{"formula": "clean tungsten (110) surface", "case": "reaction [C6H6N]* + HfI4 → I* + [C6H6N]HfI3* at a full inhibitor layer of aniline (bound by aniline → C6H6N* + ½ H2; 2.7 per nm²), 1.48 nm² of surface per supercell", "xc": "r²SCAN+rVV10", "qB(reacting W, TS) from Bader charge analysis [e]": 0.16, "qB(reacting N, TS) from Bader charge analysis [e]": -1.24, "qB(reacting Hf, TS) from Bader charge analysis [e]": 2.05, "qB(reacting I, TS) from Bader charge analysis [e]": -0.52}
{"formula": "clean TiN(100)", "case": "reaction 2 PC4H10O3* → PC4H10O2* + PC4H9O3* + HO* at a full inhibitor layer of butylphosphonic acid (bound by BuPO3H2 → PC4H10O3* + ½ H2; 5.6 per nm²), 1.78 nm² of surface per supercell", "xc": "r²SCAN+rVV10", "dTS(P–O) of the bond cleaved in the reaction [Å]": 2.01, "lower bound on the imaginary frequency along the reaction coordinate at the transition state [cm^-1]": 202, "Ea(with ZPE) − Ea(without ZPE) [eV]": -0.07}
{"formula": "a-SiO₂ (4.1 OH/nm²)", "case": "reaction RuCpEt(CO)2 → Ru(C5H5)Et(CO)* + CO (RuCpEt(CO)2 = dicarbonyl(cyclopentadienyl)(ethyl)ruthenium) at a full inhibitor layer of acetic acid (bound by AcOH + OH* → C2H3O2* + H2O; 3.4 per nm²), lateral cell area 1.45 nm², under 10 Pa of gas", "xc": "transition-state theory on rev-vdW-DF2//r²SCAN+rVV10", "remark": "not checked against measurements; one patch of a glass that a learned potential made; the separated products may be too high; the slab has a lower form; with estimated vibrations", "Arrhenius activation energy for desorption of the gaseous product at 250 °C [eV]": 0.18, "log10 of the desorption rate constant of the gaseous product in s⁻¹ at 250 °C": 12.6}
{"formula": "amorphous HfO2 with 6.7 OH per nm²", "case": "reaction C6H15OSi* + H2O → C6H16OSi + OH* at a full inhibitor layer of butyl(dimethylamino)dimethylsilane (bound by SiMe2(nBu)(NMe2) + H* → SiC6H15* + C2H7N; 2.5 per nm²), 1.19 nm² cell, gas at 10 Pa", "xc": "transition-state theory on rev-vdW-DF2//r²SCAN+rVV10", "remark": "r2SCAN+rVV10 missed its lab check on layers' densities and losses; one patch of a glass that a learned potential made; other bonds change too", "Arrhenius activation energy for desorption of the gaseous product at 250 °C [eV]": 0.91, "log10 of the desorption rate constant of the gaseous product in s⁻¹ at 250 °C": 10.8}
{"formula": "bare Cu(111)", "case": "reaction HfCp(NMe2)3 → C11H22HfN3* + H* (by C-H scission; HfCp(NMe2)3 = (cyclopentadienyl)tris(dimethylamido)hafnium) at a full inhibitor layer of butanoic acid (bound by nPrCOOH → C4H7O2* + ½ H2; 6.1 per nm²), less one molecule per cell,, 1.48 nm² cell, gas at 10 Pa", "xc": "transition-state theory on optB88-vdW//r²SCAN+rVV10", "remark": "not checked against measurements; a higher saddle may lie on the way; a product has no bond to the surface, and might desorb; an unconfirmed saddle; the inhibitors move aside, over an unknown barrier; with estimated vibrations", "log10 kr (reverse reaction, kr in s⁻¹) at 250 °C": -0.6}
{"formula": "H-terminated Ru(0001) with one H atom in every fcc hollow", "case": "reaction Hf(NEtMe)4 → Hf(NEtMe)3* + NEtMe* (Hf(NEtMe)4 = tetrakis(ethylmethylamido)hafnium), lateral cell area 1.01 nm², under 10 Pa of gas", "xc": "transition-state theory on r²SCAN+rVV10", "remark": "this method missed its lab check on sticking probabilities; a lower path may exist; another reaction may be faster; crowded by its periodic images; the product can fall back, so it assumes a further step that takes 1 s; with estimated vibrations", "log10(net TOF / s⁻¹) at 150 °C, without competing reactions": -7.9, "log10(net TOF / s⁻¹) at 250 °C, without competing reactions": -9.5, "log10(net TOF / s⁻¹) at 350 °C, without competing reactions": -10.6, "log10(net TOF / s⁻¹) at 450 °C, without competing reactions": -11.4}